LAK on r2SCAN geometries gives an O atom (bonded to 1 In and 2 Ga; 2.86 Å from the defect) at interstitial H (charge -1; as a hydroxyl; nearest metals In at 2.4 Å, Ga at 2.6 Å, In at 2.8 Å, Ga at 3.1 Å and Ga at 3.3 Å) in a-InGaO (In:Ga = 1:1) (remark: such values missed their lab check; a learned potential made the glass; metals trap two of the electrons, and in HSE06 such forms are almost never as stable as charge +1) a ¹⁷O quadrupole coupling constant (C_Q) of 3.41 MHz.